First-principles data

Mg₆SnO₈ [Fm3̄m, cubic]
functional: MS0
remark: doubtful
hole mass (harmonic mean over directions): 1.607 m_e

WS3 [Pbcn], at 0.5 GPa
functional: rev-vdW-DF2
hole mass (harmonic mean over directions): 1.273 m_e

ordered MoOI₀.₅Cl₃.₅ [P1, triclinic], pressure: 0.5 GPa
functional: HLE17
remark: doubtful
hole mass (harmonic mean over directions): 3.136 m_e

YSc3O6 [R-3]
functional: HSE12s
remark: doubtful
hole mass (harmonic mean over directions): 2.139 m_e

B₅P₂As₂Sb [R3m, rhombohedral]
functional: PBEsol
hole mass (harmonic mean over directions): 0.314 m_e

PbNiC₂O₆ [R3̄m, rhombohedral], pressure: 5 GPa
functional: LAK
hole mass (harmonic mean over directions): 3.179 m_e
largest spin moment on one atom: 1.748 μB

KRb2Ag3O6 [C2/m]
functional: PBEsol
remark: doubtful
hole mass (harmonic mean over directions): 1.586 m_e

RbIrS₂ [P3̄m1, trigonal]
functional: r2SCAN
hole mass (harmonic mean over directions): 0.951 m_e
shear modulus (Hill average): 42.60 GPa
Young's modulus (Hill average): 108.0 GPa
elastic constant C11: 160.4 GPa
elastic constant C12: 54.89 GPa

C5H12Cl2N4OZn [P-1], at 6 GPa
functional: LDA
remark: doubtful
hole mass (harmonic mean over directions): 3.607 m_e

Li₂YScTe₄ [P1̄, triclinic]
functional: r2SCAN
hole mass (harmonic mean over directions): 0.334 m_e
energy relative to the P2/m order: 51.07 meV/atom

Si2CN4 [Aea2], -4.5% biaxial strain in the (010) plane
functional: r2SCAN
remark: doubtful
hole mass (harmonic mean over directions): 1.784 m_e

TeBr₄ [I4₁/amd, tetragonal]
functional: rSCAN
remark: doubtful
hole mass (harmonic mean over directions): 2.545 m_e

ordered Zn₀.₅Cd₀.₅S₀.₂₅Se₀.₂₅Te₀.₅ [Amm2, orthorhombic]
functional: PBEsol
hole mass (harmonic mean over directions): 0.152 m_e

BaNb₂O₆ [Pmma, orthorhombic], -1.6% (010) biaxial strain
functional: EV93
remark: doubtful
hole mass (harmonic mean over directions): 2.215 m_e

C₂H₆N₁₀O₂ [P1̄, triclinic], +1% (001) biaxial strain
functional: rVV10
remark: doubtful
hole mass (harmonic mean over directions): 3.978 m_e

Cu₂MnZrS₄ [Fmm2, orthorhombic]
functional: PBEsol
hole mass (harmonic mean over directions): 1.004 m_e
shear modulus (Hill average): 11.79 GPa
Young's modulus (Hill average): 33.69 GPa
largest spin moment on one atom: 3.900 μB
Poisson's ratio (Hill average): 0.429
longitudinal speed of sound in a polycrystal: 4.696 km/s

Cs2SnIClBr2 [Pm]
functional: r2SCAN
hole mass (harmonic mean over directions): 2.033 m_e

RbLiHfF6 [P312]
functional: vdW-DF-C09
remark: doubtful
hole mass (harmonic mean over directions): 5.321 m_e

ZnCoS₂ [P4̄m2, tetragonal]
functional: r2SCAN+rVV10
hole mass (harmonic mean over directions): 2.100 m_e
shear modulus (Hill average): 19.99 GPa
Young's modulus (Hill average): 49.58 GPa
highest zone-centre vibration of the computed cell: 316.9 cm⁻¹
largest spin moment on one atom: 2.269 μB
Poisson's ratio (Hill average): 0.240

SO₂Cl₂ [Fdd2, orthorhombic], pressure: 2 GPa
functional: HLE17
remark: doubtful
hole mass (harmonic mean over directions): 6.426 m_e

C₈H₆N₂O₂S₄ [P1̄, triclinic], pressure: 1.5 GPa
functional: r2SCAN+rVV10
hole mass (harmonic mean over directions): 0.589 m_e

Mg4CdS3Se2 [R3m]
functional: r2SCAN
hole mass (harmonic mean over directions): 0.565 m_e

Al₂GaPAs₂ [Imm2, orthorhombic], [100], [001] shear strain component = +2.25%
functional: LDA
hole mass (harmonic mean over directions): 0.235 m_e
energy relative to the unstrained cell: 1.950 meV/atom
shear stress: 1.285 GPa

Rb2PbHfSe4 [P-1], P-1 order
functional: PBEsol
remark: doubtful
hole mass (harmonic mean over directions): 0.558 m_e